AuCaSb(10-10) in P6_3mc, No. 186, film thickness 4.0 Å
functional: SG4
remark: doubtful: the gap is so narrow that the bands may be crossed or inverted
computed band gap: 0.07 eV

Zn6S5Se in Cm
functional: HSE06
computed largest energy gap near the Fermi level: 2.679 eV
computed gap between the highest occupied and lowest unoccupied levels: 2.679 eV

HgI2, neutral vacant iodine site (Va(I)) (site 1 of 3) in a sheet, 24-atom simulation cell, Hg-rich chemical potentials
functional: MACE-MPA-0 (machine-learned potential)
formation enthalpy: 0.46 eV

CoSe2(100) in C2/m, No. 12, film thickness 8.8 Å
functional: LDA
density of states N(E) averaged over approximately EF ± 0.2 eV: 0.698 states/eV per atom

CuPtBa in P-6m2, No. 187, neutral boron at an interstitial site (B(i)), periodic cell with 24 atoms
functional: r²SCAN
greatest distance moved by any host atom: 0.736 Å

Sn2Sr6O in P-3m1, No. 164
functional: sX-LDA
computed band gap: 0.00 eV

MgBrAt in C2/m, No. 12
functional: optPBE-vdW
computed band gap: 2.67 eV

TaRb3Se2Po2(110) in Fmm2, No. 42, film thickness 12.7 Å
functional: LDA
electron affinity (EA): 3.39 eV

AgTi3S6(11-20) in R-3, No. 148, film thickness 8.8 Å
functional: LDA
remark: doubtful: it includes the strain energy of another functional's geometry
surface energy per unit area: 0.73 J m⁻²

Zn5NiPd in P4/mmm, No. 123, iron on the nickel site (Fe(Ni)), 1/4 substitution
functional: PBEsol
ΔE_sub: 1.15 eV

SnHfS2Te2 in P-3m1, No. 164, neutral hydrogen at an interstitial site (H(i)), periodic cell with 24 atoms
functional: r2SCAN+D3(BJ)
density of states N(E) averaged over approximately EF ± 0.4 eV: 0.222 states/eV per atom

Zn2PdTi in F-43m, No. 216
functional: PBEsol
C44: 87.37 GPa
Poisson's ratio νH in the Hill approximation: 0.385

L12 AuCu3 in Pm-3m, Hf substituting for Cu, 1 in 24
functional: r2SCAN+SOC
density of states N(E) averaged over approximately EF ± 0.4 eV: 0.313 states/eV per atom

Ga12Mg(001) in Im-3, No. 204, film thickness 3.9 Å
functional: PBEsol
⟨dNN⟩: 2.724 Å
separation of the film's two opposite outermost atomic planes: 2.820 Å
smallest interatomic separation: 2.593 Å

HfCoSi2 in Cmcm
functional: PBEsol
compression modulus: 180 GPa

AlB2-type Ga2Ba(11-20) in P6/mmm, No. 191, film thickness 8.7 Å
functional: PBEsol
computed band gap: 0.00 eV

ZrPdHg2 in P4/mmm
functional: r²SCAN
a-axis lattice constant: 2.932 Å
c lattice constant: 4.618 Å
mass density: 12.52 g cm⁻³
⟨dNN⟩: 2.932 Å
mean interatomic distance between zirconium and its 12 nearest neighbouring atoms: 3.046 Å
mean interatomic distance between palladium and its 12 nearest neighbouring atoms: 3.046 Å

Nb5Cr4Al in P4/mmm, neutral Cr vacancy (site 1 of 2), 40-atom cell, from the pure elements
functional: MACE-MPA-0 (machine-learned potential)
formation enthalpy: 1.87 eV

inverse Heusler CoMn2Sb(110), film thickness 6.3 Å
functional: SCAN+rVV10
density of states N(E) averaged over approximately EF ± 0.2 eV: 0.444 states/eV per atom
spin polarization ratio near the Fermi energy: 9.72 %
largest on-site spin moment: 3.866 μ_B

CoUP2(100) in P4/nmm, No. 129, film thickness 3.7 Å
functional: PBEsol
E_vac − EF: 4.39 eV

InPbClI2 in Cmcm
functional: N12-SX
computed band gap: 2.87 eV

Cu3TiO4 in Cm, No. 8
functional: HSE06
density of states N(E) averaged over approximately EF ± 0.4 eV: 0.291 states/eV per atom

Al2Ga4P3Sb3 in Pm, No. 6, neutral gallium antisite on the antimony site (Ga(Sb)) (next to 1 Al and 3 Ga), 24-atom host supercell, chemical potentials taken from the elemental phases
functional: PET-OMat-S (machine-learned potential)
formation enthalpy: 0.96 eV

ordered ZrHf2Se0.5S0.5 in Amm2, No. 38
functional: r²SCAN
compression modulus: 128 GPa

ordered AgBS0.5Se1.5 in C2, No. 5
functional: HSE06
computed Eg (direct): 2.655 eV

SnS2 in I4_1/amd, No. 141, selenium on the tin site (Se(Sn)), 1/8 substitution
functional: HSE06
computed largest energy gap near the Fermi level: 1.661 eV
computed gap between the highest occupied and lowest unoccupied levels: 1.661 eV
experiment: undoped SnS2 (hexagonal, P-3m1): band gap = 2.3 eV

CdMn4Ta in F-43m, No. 216
functional: PBEsol
a-axis lattice constant: 6.749 Å
mass density: 11.09 g cm⁻³
⟨dNN⟩: 2.513 Å
mean interatomic distance between manganese and its 6 nearest neighbouring atoms: 2.386 Å

MgScPtAu in F-43m, Cd substituting for Au, 1 in 16
functional: HSE06
ΔE_sub: 0.89 eV

Cs2AsBr5 in I4mm, No. 107
functional: HSEsol
computed largest energy gap near the Fermi level: 3.464 eV
computed gap between the highest occupied and lowest unoccupied levels: 3.464 eV

TlAuS2 in P4/mbm, No. 127, nickel on the gold site (Ni(Au)), 1/8 substitution
functional: PBEsol+DMFT
highest long-lived on-site d-electron moment in the paramagnetic (PM) phase: 0.028 μ_B
max. d-shell μ_inst: 0.848 μ_B

Zn6MgTe7 in R3m, No. 160, aluminum on the zinc site (Al(Zn)) (site 5 of 6), 1/18 substitution
functional: r²SCAN
a-axis lattice constant: 4.386 Å
c lattice constant: 74.62 Å
mean dopant–neighbour distance over the 4 closest atoms: 2.692 Å
volume change per atom: 1.047 %

ordered CdSe0.25Te0.75 in Pm, No. 6, neutral vacant cadmium site (Va(Cd)) (site 8 of 8), periodic cell with 32 atoms
functional: r2SCAN+rVV10
computed largest energy gap near the Fermi level: 0.874 eV
computed gap between the highest occupied and lowest unoccupied levels: 0.000 eV